Simulation summary

GaAuTi₄C₂(11-20) in P-6m2 (slab thickness = 7.6 Å) was studied in HSE06, where its DOS near E_F (about ±0.2 eV) equals 0.407 states/eV per atom.
Cd substituting for In in In2Se in P63/mmc (1 in 16) was studied in r2SCAN+SOC, where its DOS near E_F (about ±0.4 eV) equals 0.212 states/eV per atom.
Sc₂C₃N₆ in R32 was studied in HSE06, where its C44 equals 32.35 GPa, its ν_VRH equals 0.338, its polycrystalline P-wave velocity equals 7.905 km s⁻¹, its speed of sound (shear waves, polycrystal) equals 3.907 km s⁻¹ and its Debye temperature derived from elastic moduli equals 546.1 K.
The (11-20) surface of Sc4Ag2ZnGa in R-3m (11.8 Å film) was studied in HSE06, where its work function Φ equals 3.8 eV.
Within r2SCAN+rVV10, OsSrO₃ in C2/m is found to have a DOS near E_F (about ±0.2 eV) of 0.272 states/eV per atom.
The (100) surface of AgIn in P21/m (9.7 Å film) was studied in PBEsol, where its surface energy equals 0.6 J m-2.
CuCo₂Ta in P4/mmm was studied in r2SCAN (remark: doubtful: the average over energy may be far from the value at the Fermi level itself, and can even change the other way), where its DOS near E_F (about ±0.4 eV) equals 0.278 states/eV per atom.
The (100) surface of Li3UO4 in I4/mmm (4.4 Å film) was studied in PBEsol, where its EA equals 2.0 eV.
Within rVV10, Sb at the Te position (Sb_Te) in NbCu₃Se₃Te in R3m (sublattice concentration 1/4) (remark: doubtful: it includes the strain energy of another functional's geometry) is found to have a substitution energy E_sub of 1.3 eV.
Within LDA, Se at the Te position (Se_Te) (6-fold site) in hexagonal Sb₂Te (sublattice concentration 1/12) (remark: doubtful: it includes the strain energy of another functional's geometry) is found to have a substitution energy E_sub of -0.1 eV.
Within r2SCAN, Ga₂Ta₄N(100) in Pbam (slab thickness = 7.2 Å) is found to have a mean nearest-neighbour (NN) spacing of 2.254 Å, a film thickness t from the outermost nuclear positions of 5.552 Å and a minimum distance between any two atoms of 2.060 Å.
Within PBEsol, Pd at the Rh position (Pd_Rh) in Al₄Ni₃Rh in P4/mmm (sublattice concentration 1/4) is found to have a DOS near E_F (about ±0.4 eV) of 0.433 states/eV per atom.
LuLiSTe(11-20) in P3m1 (slab thickness = 12.2 Å) was studied in TASK, where its EA equals 2.1 eV.
Within r2SCAN+SOC, RuMoWV(110) in F-43m (slab thickness = 10.8 Å) is found to have a DOS near E_F (about ±0.2 eV) of 0.820 states/eV per atom.
Within r2SCAN, the (11-20) surface of Sc4Cu2ZnAl in R-3m (9.3 Å film) is found to have a work function Φ of 3.7 eV.
MoSc₇N₈ in Fmmm (close dopant pair) was studied in r2SCAN, where its shortest Mo···Mo pair distance d_min equals 2.695 Å.
PtCo₃(100) in I4/mmm (slab thickness = 7.2 Å) was studied in HSE06 (remark: doubtful: the cells may be in different spin or electronic states, so their differences needn't come from the stated change), where its DOS near E_F (about ±0.2 eV) equals 0.220 states/eV per atom, its electron spin polarization in an energy window around E_F equals -20.94 % and its maximum spin magnetic moment on a single atom equals 2.285 Bohr magnetons.
Experimentally, KF (Fm-3m) has an ionisation energy of 10.44 eV (photoelectric threshold). CsCl-type potassium fluoride(110) (slab thickness = 13.5 Å) was studied in LDA, where its IP equals 5.8 eV.
Within PET-OMAD-S (machine-learned potential), ordered Al₀.₇₅Ga₀.₂₅P₀.₅Sb₀.₅ in Pm is found to have a cell volume per atom of 24 A^3/atom.
Within HSE06+D3(BJ), Br at the Te position (Br_Te) (site 3 of 3) in ordered MoS₀.₅Se₀.₇₅Te₀.₇₅ in P1 (sublattice concentration 1/6) is found to have a calculated max. energy gap near E_F of 0.698 eV.
A neutral Cu-on-Rh antisite (Cu_Rh) (11-fold site) in Sn₂Rh₂Cu in Pmma (supercell of 30 atoms) was studied in PBEsol, where its DOS near E_F (about ±0.4 eV) equals 0.432 states/eV per atom.
Within MACE-MPA-0 (machine-learned potential), Sr2RhAgN in P4/mmm is found to have a C44 of 19.99 GPa, a ν_VRH of 0.277, a polycrystalline P-wave velocity of 3.801 km s⁻¹, a speed of sound (shear waves, polycrystal) of 2.112 km s⁻¹ and a Debye temperature derived from elastic moduli of 246.0 K.
V₂Ti₂ZrN₅(001) in I4/mmm (slab thickness = 10.6 Å) was studied in PBEsol, where its work function Φ equals 3.1 eV.
Sc₄SbTeSeS in P2/m was studied in PBEsol, where its cell volume per atom equals 21 A^3/atom.